First-principles data

formula & system & theory & remark & free energy of intermediate 1 (adduct) at 25 °C with respect to the separated reactants [kJ mol⁻¹] & Gibbs free energy of TS2 (Ge–O bond formation) relative to the separated reactants at 25 °C [kJ mol⁻¹] & Gibbs free energy change from the separated reactants to the second intermediate, an adduct, at 25 °C [kJ mol⁻¹] & relative Gibbs energy of the third transition state (hydrogen transfer, 25 °C, separated reactants = 0) [kJ mol⁻¹] & relative free energy ΔG of the adduct INT3 at 25 °C with the separated reactants as reference [kJ mol⁻¹] & ΔG of adduct intermediate IM4 with respect to the separate reactants at 25 °C [kJ mol⁻¹] \\
\hline
acid hydrolysis of the Ge–O bond in GeF$_3$-OSiH$_3$ (a cluster model of SiGe oxide) with aqueous H$_3$O⁺ & microsolvated by 3 extra waters, 1 mol/L etchant, associative route & LC-ωPBE-D3(BJ)/SMD//B3LYP-D4 & this method missed its lab check & 23.6 & 24.8 & 1.4 & 17.9 & 2.2 & 8.8 \\